Calculated properties

With r2SCAN+rVV10, we obtain for Cs6PbSe4 (P6_3mc, hexagonal) a magnetic moment of 0.00 Bohr magnetons per atom.
With HSE06+D3, we obtain for AlAsGaP (R3m, rhombohedral) a magnetic moment of 0.00 Bohr magnetons per atom.
Calculations on Co16Ge7Zr6 (Fm-3m, cubic) with DFT (r2SCAN) yield a magnetic moment of 0.00 Bohr magnetons per atom.
Calculations on GeNi (P2_13, cubic) with DFT (r2SCAN) yield a magnetic moment of 0.00 Bohr magnetons per atom.